{"formula": "Ti6N", "sg": "C2/m, monoclinic", "case": "Ti-site W (W_Ti), 1 in every 24 substituted", "xc": "r²SCAN+SOC", "D(E) averaged from about 0.4 eV below to about 0.4 eV above EF [states/eV per atom]": 0.836}